ordered W$_{0.5}$Mo$_{0.5}$O$_{3}$, sheet, +1.2% uniaxial strain along the shortest lattice vector by DFT (r2SCAN) => calculated smallest direct gap 2.436 eV
CdHg4S5 (R3m) by revPBE (remark: doubtful: the gap is so narrow that the bands may be crossed or inverted) => calculated smallest direct gap 0.129 eV
trigonal S1 Se1 Sn1 (P$\bar{3}$m1) by vdW-DF-cx => calculated smallest direct gap 0.895 eV
tetragonal Ru2Si3 (P-4c2), -4.5% uniaxial strain along [001] by HSE06@PBE => calculated smallest direct gap 0.607 eV; vs observed: unstrained Ru2Si3 (tetragonal, P-4c2): band gap 0.44 eV (high-temperature phase, above 1200 K, high-temperature resistivity)